First-principles data

Q: What does r²SCAN + defect scattering theory give for Al on the Zr site in hexagonal Al3Zr4 [No. 191] (Zr 2d site) (remark: not checked against measurements)?
A: The isotropic average of the dilute-limit defect resistivity per at.% is 19.5 μΩ cm per at.%, the specific residual resistivity along the a axis (dilute limit) is 26.8 μΩ cm per at.% and the c-axis residual resistivity per atomic percent in the dilute limit is 4.80 μΩ cm per at.%.

Task: estimate the RPBE + defect scattering theory result for a Mg-for-Rh substitution in cubic rhodium aluminide [No. 221] (remark: not checked against measurements).
Answer: residual resistivity per atomic percent in the dilute limit 7.83 μΩ cm per at.%